Within RPBE, Cd substituting for Al (next to 1 Al and 3 S) in a sheet of Al2SeS (7.14% Cd) is found to have a calculated max. energy gap near E_F of 1.476 eV and a calculated ε(lowest unoccupied) − ε(highest occupied) of 0.404 eV. Within DFT-PBE, the iridium platinum oxide IrPtO4 (Cmmm) (remark: without LO-TO splitting) is found to have a highest Γ-point phonon frequency of 721 cm^-1. NaLiTaNbO6 (R3) was studied in DFT-PBEsol, where its V/N equals 11 Å³ per atom. Within WC, the (100) surface of TaNbN2 (Imm2) (4.4 Å film) is found to have a density of electronic states g(E) within roughly 0.2 eV on either side of the Fermi level of 0.795 states/eV per atom. Within DFT-PBEsol, the potassium sodium gallium telluride KNaGa2Te4 (I422) is found to have a Debye temperature from elastic wave velocities of 171.6 K. The (001) surface of Ta2WSi6 (C222) (13.0 Å film) was studied in DFT-PBEsol, where its surface energy equals 2.5 J m⁻². Within DFT-PBE, a slab cut parallel to the (11-20) plane of niobium nitride (~9 Å thick) is found to have a calculated energy gap of 0.0 eV. A sheet of SnSTe (P3m1) (2 layers) was studied in rev-vdW-DF2, where its energy of cleavage equals 0.3 J m⁻². Within DFT (LDA), a neutral Sn-on-Pt antisite in SnPt2Se6 (P-3m1) (36-atom cell, from the pure elements) (remark: doubtful: it includes the strain energy of another functional's geometry) is found to have an E_form of -0.1 eV. Within LAK, a (10-10) slab of wurtzite aluminum phosphide (film thickness 16.7 Å) (remark: doubtful: it includes the strain energy of another functional's geometry) is found to have a surface energy of 1.0 J m⁻². N_S (site 3 of 3) in aluminium sulfide (Cc) (1 in every 18 substituted) was studied in DFT (r2SCAN) (remark: doubtful: it includes the strain energy of another functional's geometry), where its substitutional energy equals 2.5 eV. Pt_Rh in intermetallic MoRh (R-3m) (-1% equibiaxial strain in (0001) ∥ cubic {111}, replacing 1 in every 16) was studied in r2SCAN+rVV10, where its substitutional energy equals -0.3 eV. Zr_Sc in C15 ScIr2 (Fd-3m) (1 in every 8 substituted) was studied in DFT-PBE, where its unit cell dimension a equals 7.408 Å, its mean distance between the dopant and its 16 nearest neighbours equals 3.103 Å and its atomic volume change ΔΩ/Ω_0 equals 0.084 %. A nanosheet of antimony(III) telluride (R-3m) (layer count 2) was studied in PBEsol+D3(BJ), where its electron affinity (EA) equals 4.2 eV. Within SevenNet-l3i5 (machine-learned potential), the indium aluminum gallium oxide InAl2GaO6 (R3) is found to have a V/N of 10 Å³ per atom. As_Te in a sheet of TlGaSeTe (25% As doping) was studied in DFT-PBE (remark: doubtful), where its E_vac − E_F equals 4.9 eV. Within DFT-PBEsol, a (100) slab of zirconium tantalum carbide ZrTa4C5 (C2/m) (film thickness 4.6 Å) is found to have an E_vac − E_F of 4.5 eV. In experiments on Ta0.8Zr0.2C (alloy), the work function is 4.01 eV (polycrystal, 1800 K, effective work function for A = 120 A/cm2/K2, vacuum hot-pressed, thermionic emission). FeCoPtNi (Pmm2) was studied in PET-OMat-S (machine-learned potential), where its polycrystalline shear modulus in the Voigt-Reuss-Hill approximation equals 72.20 GPa, its Hill Young's modulus E_H equals 190.6 GPa, its Poisson's ratio ν_H in the Hill approximation equals 0.320, its speed of sound (longitudinal, polycrystalline) equals 4.703 km s⁻¹, its polycrystalline shear wave velocity equals 2.419 km s⁻¹ and its Debye temperature from elastic wave velocities equals 348.5 K. intermetallic Sr2PdPt3 (R-3m) was studied in AM05 (remark: doubtful: it includes the strain energy of another functional's geometry), where its energy of mixing ΔE_mix (reference states: SrPt2 and SrPd2, both in space group Fd-3m) equals -4.282 meV atom⁻¹. A (11-20) slab of ordered CdS0.5Se0.5 (P3m1) (film thickness 6.4 Å) was studied in PBE+D3(BJ), where its electron affinity (EA) equals 4.1 eV. Within DFT (r2SCAN), Si2CGe (Pmn21) is found to have a calculated energy gap of 0.0 eV. Within PET-MAD-S 1.6 (machine-learned potential), intermetallic Ta2CuAl (Pmmm) is found to have an E_form of -0.1 eV/atom. Within r2SCAN+D3(BJ), a neutral Se-on-Te antisite (site 1 of 3) in Mo4SSe4Te3 (P3m1) (48-atom cell, from the pure elements) is found to have an E_form of -0.8 eV. N_O (site 2 of 2) in silica (P6322) (1 in every 24 substituted) was studied in PW91, where its calculated max. energy gap near E_F equals 4.448 eV and its calculated ε(lowest unoccupied) − ε(highest occupied) equals 0.000 eV. When undoped SiO2 (phase not stated) is measured, the band gap is 8.95 eV. Within PBE+D3(BJ), a (11-20) slab of 2H-gallium arsenide (film thickness 6.1 Å) is found to have an electron affinity (EA) of 4.4 eV. In experiments on GaAs (cubic, F-43m), the electron affinity is 4.07 eV. Within DFT-PBE, Al6P5As (Pmm2) is found to have a unit cell dimension a of 3.925 Å, a b-axis lattice constant of 11.78 Å and a lattice constant c of 5.542 Å. Within DFT-PBEsol, W_Zr^{0} in zirconium tungsten silicide Zr3W2Si3 (P63/mcm) (supercell size: 32 atoms) is found to have an average outward relaxation of the first-neighbor shell around the defect of -0.032 Å and a maximum change in position of a host atom of 0.088 Å. Within SevenNet-0 (machine-learned potential), a (010) slab of BaSrF2I2 (P21/m) (film thickness 9.1 Å) is found to have a surface energy of 0.2 J m⁻². Within DFT-PBEsol, a neutral Zn-on-Cu antisite in CuZn (R-3m) (32-atom cell) is found to have a density of electronic states g(E) within roughly 0.4 eV on either side of the Fermi level of 0.263 states/eV per atom. Within PBE0@PBE, a neutral O vacancy (site 1 of 3) in Ge3SiO8 (Immm) (36-atom cell) is found to have a calculated max. energy gap near E_F of 3.078 eV and a calculated ε(lowest unoccupied) − ε(highest occupied) of 3.078 eV. Within DFT-PBE, V_N^{0} (site 4 of 4) in scandium indium nitride Sc2InN3 (P-3m1) (supercell size: 36 atoms) is found to have an average outward relaxation of the first-neighbor shell around the defect of 0.024 Å and a maximum change in position of a host atom of 0.056 Å. the europium zinc phosphide EuZn2P2 (P-3m1) was studied in DFT-PBEsol, where its V/N equals 19 Å³ per atom.